AlIn2Sc2BN6 (space group Cm) / DFT (PBE) / average B-site bond length (4 nearest neighbors): 1.639 Å
In3BP2As2 (space group Cm) / DFT (PBE) / average B-site bond length (4 nearest neighbors): 2.171 Å